PET-OMat-S (machine-learned potential) gives MgMn6Sn6 in P6/mmm a volume of 17.7 Å³/atom.
DFT (PBEsol) predicts that ReFe3 in P63/mmc has a volume of 11.0 Å³/atom.